1. tetragonal GaZn2CuTe4 [I-42m, #121]: phonons at Γ and the response to a field (r2SCAN+rVV10) static dielectric constant used in AMSET 11.5, effective polar-mode energy Epo 24 meV
2. tetragonal perovskite TiPbO3: phonons at Γ and the response to a field (r2SCAN+U) static dielectric constant used in AMSET 39.2, effective polar-mode energy Epo 63 meV
3. monoclinic Sn2P2Se6 [Pc, #7]: phonons at Γ and the response to a field (r2SCAN+rVV10) static dielectric constant used in AMSET 28.6, effective polar-mode energy Epo 15 meV
4. Lu6UO12 [R-3]: phonons at Γ and the response to a field (r2SCAN) static dielectric constant used in AMSET 15.4, effective polar-mode energy Epo 61 meV
5. tetragonal Cd2SiS4 [I-42m, #121]: phonons at Γ and the response to a field (r2SCAN) static dielectric constant used in AMSET 8.6, effective polar-mode energy Epo 26 meV
6. tetragonal Sn2ZnBeAs4 [I-4, #82], temperature: 300, bands: hse06, carriers: electrons, doping: 19: phonons at Γ and the response to a field (r2SCAN) static dielectric constant used in AMSET 14.4, effective polar-mode energy Epo 28 meV
7. Mg2Si [Fm-3m]: phonons at Γ and the response to a field (r2SCAN) static dielectric constant used in AMSET 19.5, effective polar-mode energy Epo 44 meV
8. cubic RhBiTe [P213, #198]: phonons at Γ and the response to a field (r2SCAN+rVV10) static dielectric constant used in AMSET 40.7, effective polar-mode energy Epo 20 meV